First-principles data

compound; symmetry; functional; remark; mixing energy relative to Ta2SnO6 and Nb2SnO6 in the C2/c structure [meV per atom]
triclinic Ta3NbSn2O12; P1; AM05; doubtful: it includes the strain energy of another functional's geometry; 0.063